Simulation summary

Formula; Symmetry; Theory; Remark; Computed direct band gap [eV]
Ag2AuGaF6; C2/m, monoclinic; DFT (PBEsol); doubtful; 1.069